Simulation summary

crystal	space group	case	functional	remark	highest Γ-point phonon frequency [cm⁻¹]
CH6F6N3As	R-3m	P = 6 GPa	HSE06+D3(BJ)	without LO-TO splitting	3769
Sc2GaAlN4	I-4	-1.5% uniaxial strain parallel to [110]	r²SCAN	without LO-TO splitting	663